Simulation summary

crystal; symmetry; case; method; remark; ⁹¹Zr principal hyperfine coupling constant of smallest magnitude [MHz]; A(⁹¹Zr) principal value (middle in magnitude) [MHz]; ⁹¹Zr hyperfine interaction tensor eigenvalue of greatest magnitude [MHz]
α-alumina; -; O-site F adjacent to Al-site Zr, charge +1, spin 1/2, about C1 symmetry, nucleus: Zr with 5 O at 1.99 to 2.16 Å and 1 F at 2.12 Å, part of the defect and with the most spin; DFT-HSE06; "hardly checked against measurements for such a metal; much of the isotropic part may be the PAW potential's error; the isotropic part is numerically unsure by about 3 MHz; the orbital term is left out, and may be large; the isotropic part lacks core polarization"; 104; 115; 186
baddeleyite (zirconia); -; O-site N adjacent to Zr-site Y, charge +3, spin 1/2, on the O site with 3 Zr at a mean 2.09 Å, about C1 symmetry, nucleus: Zr with 6 O at 2.07 to 2.20 Å and 1 N at 2.42 Å, 2.42 Å from the atom with the most spin; DFT-HSE06; "the isotropic part is numerically unsure by about 3 MHz; the isotropic part lacks core polarization"; 6.07; 6.53; 8.35
ordered Hf0.5Zr0.5O2; Pc; Zr-site Al adjacent to O-site C, polar orthorhombic phase, Hf and Zr in alternate (001) planes, charge 0, spin 1/2, on the O site with 1 Hf and 2 Zr at a mean 2.11 Å, about C1 symmetry, nucleus: Zr with 7 O at 2.11 to 2.29 Å, 3.09 Å from the atom with the most spin; DFT-HSE06; "the isotropic part is numerically unsure by about 3 MHz; the isotropic part lacks core polarization"; -9.77; -10.2; -13.6